Computed values

crystal, symmetry, functional, remark, effective mass of electrons [m0]
CaPdO₃, R3̄, HSE06, -, 3.88
RbKAuSb, P21/m, LDA, -, 0.27
Sn₂PtS₄Se₂, P3m1, LDA, doubtful: the gap is so narrow that the bands may be inverted, 0.43
RbLiZn₃O₄, Cm, r2SCAN, -, 0.31